Computed values

We ran r2SCAN ΔSCF on HSE06 geometries on a Zr atom (bonded to 6 O at 2.03 to 2.63 Å; 4.4 Å from the defect's centre; 6.0 Å into the amorphous Hf0.5Zr0.5O2 from the interface) at interstitial H (charge +1; 4.6 Å into the amorphous Hf0.5Zr0.5O2 from the interface) in a stack of a-Hf0.5Zr0.5O2-coated a-SiO2 (remark: atoms' shifts narrowly missed their lab check; one small model of the interface) and found that its Zr 3d binding energy shift with respect to the same atom without the defect is 0.19 eV.